Calculated properties

Experimentally, ScAg2 (I4/mmm) has a = 3.519, c = 8.992 Å (MoSi2 type). According to rev-vdW-DF2, ScAg2 (#139) has a lattice constant a of 3.534 angstrom and a unit cell dimension c of 8.875 angstrom.